First-principles data

DFT-HSE06 predicts that C on O's site in alpha-Al2O3 (space group R-3c) (net spin 1 μB at charge +5 and 0 μB at charge +4, in a metastable form at charge +4) (remark: it has rearranged away from the named sites; one charge is never the lowest (negative U); the same atoms are lower as another defect; an unsure charge correction) has a total mass-weighted distortion ΔQ (+5/+4) of 2.34 amu^½ Å and a maximum displacement of any atom between the q = +5 and q = +4 geometries of 0.26 Å.

DD-r2SCAN gives a vacancy on the C sublattice paired with a Si-on-C antisite in 4H-SiC (C(h) and C(k) sites, total magnetization 0 μ_B (q = 0) and 1 μ_B (q = -1)) a total mass-weighted distortion ΔQ (0/-1) of 1.61 amu^½ Å and a maximum displacement of any atom between the q = 0 and q = -1 geometries of 0.13 Å.

DFT-r2SCAN predicts that Te on O's site in bixbyite In2O3 (space group Ia-3) (net spin 1 μB at charge +5 and 0 μB at charge +4) (remark: one charge is never the lowest (negative U); it has rearranged away from the named sites; an unsure charge correction; one charge would lose its carrier to a band) has a total mass-weighted distortion ΔQ (+5/+4) of 2.62 amu^½ Å and a maximum displacement of any atom between the q = +5 and q = +4 geometries of 0.20 Å.

DFT-HSE06 gives a vacancy on the O sublattice in cubic Sc₂O₃ (space group Ia-3) (total magnetic moment 0 μB for q = 0 and 1 μB for q = -1) a total mass-weighted distortion ΔQ (0/-1) of 1.47 amu^½ Å and a maximum displacement of any atom between the q = 0 and q = -1 geometries of 0.12 Å.